DFT results

1. 2×1 reconstruction of Si(100) saturated with one Cl per dimer atom, compared against amorphous SiO2 carrying 4.1 OH per nm², initial uptake of HfCl4 after the inhibitor (dimethylamino)trimethylsilane (100 Pa; a layer with a one-molecule gap in each cell wherever it stays), precursor at 10 Pa: transition-state theory on optB88-vdW//r²SCAN+rVV10 (no better than guessing on published processes) (remark: r2SCAN+rVV10 missed its lab check on sticking probabilities; first steps on ideal surfaces, not a film's selectivity; one patch of a glass that a learned potential made; the limits are for a further step that takes 1 s or no time; the slab has a lower form; this approach missed its lab check on selectivity; uptake on Cl-terminated Si is rough; uptake on SiO2 may be too high) lower-limit uptake-rate ratio of chlorine-passivated silicon to SiO2 at 150 °C (log10 scale) -37.1, lower-limit uptake-rate ratio of chlorine-passivated silicon to SiO2 at 250 °C (log10 scale) -32.4, upper limit of log10 selectivity (ratio of uptake rates) for Cl-terminated Si over SiO2 at 150 °C -27.1, upper limit of log10 selectivity (ratio of uptake rates) for Cl-terminated Si over SiO2 at 250 °C -22.2